First-principles data

6L MoS2 stack with AbA BcB CaC BcB CaC AbA stacking, stacking order: bottom → top, anions: uppercase; HSE06-D3(BJ) on r²SCAN+rVV10 geometries (remark: not checked against measurements); electrostatic potential step (vacuum above minus below): -152.7 mV; out-of-plane 2D polarization (positive upward): -1.352 pC/m
α-cristobalite SiO2(101) with 4.9 single silanols per nm², band of the Mo-O stretch of O bonded to Mo and Si (mixed with the Si-O stretch of O bonded to Mo and Si; bend of OH bonded to Si; one mode per cell) at the reacting site after the step O-H* + MoCl5 → O-MoCl4* + HCl, 1.6 nm² cell; DFT (PBEsol) (remark: not checked against measurements; the product may have lower forms); infrared intensity (per cell, field normal to the surface): 130 km/mol